{"compound": "N diffusion along the Σ7 (0001) twist grain boundary in hcp Ru", "method": "PBEsol", "remark": "the same calculation in r2SCAN missed its lab check", "segregation energy from the Ru lattice interior, most stable bulk site as reference (negative = stable segregation) [eV]": -1.51}